DFT results

Compound; Case; Functional; Remark; log10 uptake rate on Ru(0001) minus log10 uptake rate on SiOCH at 250 °C; log10 uptake rate on Ru(0001) minus log10 uptake rate on SiOCH at 350 °C
bare Ru(0001) versus methylated amorphous SiO2 (a model of SiOCH), with 2.8 Si-CH3 and 1.4 OH per nm²; "initial uptake of bis(ethylcyclopentadienyl)ruthenium after the inhibitor N,N-dimethylaniline (100 Pa; a layer with a one-molecule gap in each cell wherever it stays), P_prec = 10 Pa"; transition-state theory on optB88-vdW//r2SCAN+rVV10 (no better than guessing on published processes); "r2SCAN+rVV10 missed its lab check on sticking probabilities; first steps on ideal surfaces, not a film's selectivity; one patch of a glass that a learned potential made; the slab may have a lower form; this approach missed its lab check on selectivity; uptake on Ru(0001) is rough; uptake on SiOCH may be too high"; 14.7; 12.4